Cs2AgNbS4 (Fddd), at 300 K by r2SCAN+rVV10 => lattice thermal conductivity along the a axis within a single 100 nm grain 0.71 W/(m·K), grain-interior phonon thermal conductivity parallel to b at 100 nm grain size 0.32 W/(m·K), c-axis κ_ph within one 100 nm crystallite 0.28 W/(m·K)
HoVO4 (I41/amd), at 600 K by r²SCAN => lattice thermal conductivity along the a axis within a single 100 nm grain 3.0 W/(m·K), grain-interior phonon thermal conductivity parallel to b at 100 nm grain size 3.0 W/(m·K), c-axis κ_ph within one 100 nm crystallite 4.0 W/(m·K)
orthorhombic Li3VO4 (lithium orthovanadate) (Pmn21), at T = 600 K by r²SCAN => lattice thermal conductivity along the a axis within a single 100 nm grain 6.1 W/(m·K), grain-interior phonon thermal conductivity parallel to b at 100 nm grain size 4.4 W/(m·K), c-axis κ_ph within one 100 nm crystallite 7.0 W/(m·K)
orthorhombic Ca2HfO4 (Pbca), at T = 600 K by r²SCAN => lattice thermal conductivity along the a axis within a single 100 nm grain 2.6 W/(m·K), grain-interior phonon thermal conductivity parallel to b at 100 nm grain size 2.4 W/(m·K), c-axis κ_ph within one 100 nm crystallite 2.2 W/(m·K)
orthorhombic CaRuO4 (Pbcn), at T = 300 K by r²SCAN => lattice thermal conductivity along the a axis within a single 100 nm grain 2.1 W/(m·K), grain-interior phonon thermal conductivity parallel to b at 100 nm grain size 1.6 W/(m·K), c-axis κ_ph within one 100 nm crystallite 3.0 W/(m·K)
monoclinic MgZn2TeO6 (C2/c), at T = 600 K by r²SCAN => lattice thermal conductivity along the a axis within a single 100 nm grain 1.9 W/(m·K), grain-interior phonon thermal conductivity parallel to b at 100 nm grain size 1.9 W/(m·K), c-axis κ_ph within one 100 nm crystallite 1.5 W/(m·K)
Ba5Y8Mn4O21 (I4/m), at 600 K by r2SCAN+U => lattice thermal conductivity along the a axis within a single 100 nm grain 1.4 W/(m·K), grain-interior phonon thermal conductivity parallel to b at 100 nm grain size 1.4 W/(m·K), c-axis κ_ph within one 100 nm crystallite 1.9 W/(m·K)
tetragonal TaTe4 (tantalum tetratelluride) (P4/ncc), at T = 300 K by r2SCAN+rVV10 (remark: metallic, and in good metals electrons carry most of the heat; the lattice part leaves out scattering by electrons, so may be too high) => lattice thermal conductivity along the a axis within a single 100 nm grain 1.5 W/(m·K), grain-interior phonon thermal conductivity parallel to b at 100 nm grain size 1.5 W/(m·K), c-axis κ_ph within one 100 nm crystallite 3.1 W/(m·K)
rhombohedral LaBiO3 (R3c), at T = 300 K by r²SCAN => lattice thermal conductivity along the a axis within a single 100 nm grain 2.2 W/(m·K), grain-interior phonon thermal conductivity parallel to b at 100 nm grain size 2.2 W/(m·K), c-axis κ_ph within one 100 nm crystallite 1.8 W/(m·K)
rhombohedral Ba3CeZrS6 (R-3c), at T = 600 K by r2SCAN+rVV10 => lattice thermal conductivity along the a axis within a single 100 nm grain 0.72 W/(m·K), grain-interior phonon thermal conductivity parallel to b at 100 nm grain size 0.72 W/(m·K), c-axis κ_ph within one 100 nm crystallite 1.1 W/(m·K)
monoclinic CuNb(PO4)2 (P21/m), at T = 600 K by r²SCAN => lattice thermal conductivity along the a axis within a single 100 nm grain 1.5 W/(m·K), grain-interior phonon thermal conductivity parallel to b at 100 nm grain size 1.9 W/(m·K), c-axis κ_ph within one 100 nm crystallite 1.5 W/(m·K)
tetragonal SrCaCu2F8 (I-4), at T = 300 K by r²SCAN => lattice thermal conductivity along the a axis within a single 100 nm grain 1.8 W/(m·K), grain-interior phonon thermal conductivity parallel to b at 100 nm grain size 1.8 W/(m·K), c-axis κ_ph within one 100 nm crystallite 1.4 W/(m·K)